We ran PBEsol on a Vac_Si⁰ center (site 1 of 5) in monoclinic ordered Zr₀.₂₅Ti₀.₇₅Si₀.₈₇₅Ge₀.₁₂₅ (Cm) (32-site supercell, all Δμ = 0 relative to the elemental phases) and found that its defect formation energy is 2.89 eV.

We ran MS0 on rhombohedral TiZn₆ (R3̄m) and found that its density of states within about 0.4 eV of the Fermi level is 0.419 states/eV per atom.

When orthorhombic CsRb₂CdF₅ (Immm) is calculated with r2SCAN, the volume is 21.0 Å³ per atom.

We ran PBEsol+SOC on Fe substituting for Ti in geikielite (MgTiO3) (R-3) (1 in 8) and found that its largest orbital moment on one atom, in size is 0.385 μB.

When the (110) surface of Mg3La4Ge (P4/mmm) (8.3 Å film) is calculated with HSE12s (remark: doubtful: it includes the strain energy of another functional's geometry), the surface energy is 0.81 J/m².

When the (001) surface of tetragonal Ba₂GeO₄ (I4/mmm) (12.9 Å thin film) is calculated with MACE-MPA-0 (machine-learned potential), the surface energy is 0.42 J/m².

When Br substituting for Te (site 3 of 3) in a sheet of HfZr2Se3Te3 (1 in 9) is calculated with PBEsol, the work function is 4.93 eV.

When monoclinic ordered Co₃Al₃.₅Ga₀.₅ (Pm) is calculated with r2SCAN+rVV10 (remark: doubtful: it includes the strain energy of another functional's geometry), the energy of mixing from Co3Ga4 and Co3Al4 in the R-3m structure is -5.734 meV/atom.

When orthorhombic V₂WGe₆ (C222) is calculated with MACE-MPA-0 (machine-learned potential), the elastic Debye temperature is 470.7 K.

When a Zn_Mg center in hexagonal MgCu₅ (P6/mmm) (sublattice concentration 1/6) is calculated with r2SCAN, the lattice constant a is 4.792 Å, the lattice constant c is 4.072 Å, the mean distance from the doped site to its 6 nearest neighbours is 2.655 Å and the change in volume per atom is -0.512 %.

When the (112̄0) surface of hexagonal BaGeAs (P6̄m2) (9.2 Å thin film) is calculated with PBEsol, the work function is 3.17 eV.

We ran HSE06 on GdNi2 (Fd-3m) and found that its density of states within about 0.4 eV of the Fermi level is 0.451 states/eV per atom, its spin polarisation near the Fermi level is 44.21 % and its largest spin moment on one atom is 7.438 μB.

We ran HSE06 on a Ga_Al center (13-fold site) in tetragonal TiFe₂Al₅ (I4/mmm) (sublattice concentration 1/20) (remark: doubtful: the cells may differ in a second way, such as a distortion that only some of them made, so their differences needn't come from the stated change) and found that its density of states within about 0.4 eV of the Fermi level is 0.247 states/eV per atom, its spin polarisation near the Fermi level is -4.18 %, its net spin moment of the cell is 18.8 μB and its largest spin moment on one atom is 2.845 μB.

We ran r2SCAN+rVV10 on a nanosheet of triclinic As₂OS₂ (P1) (2 ML) and found that its ionization potential is 5.78 eV.

When monoclinic ordered GaAs₀.₅Sb₀.₅ (P2₁) is calculated with r2SCAN, the shortest distance between two atoms is 2.603 Å.

When the (001) surface of cubic CsBH₄ (F4̄3m) (7.2 Å thin film) is calculated with LDA, the ionization potential is 6.54 eV.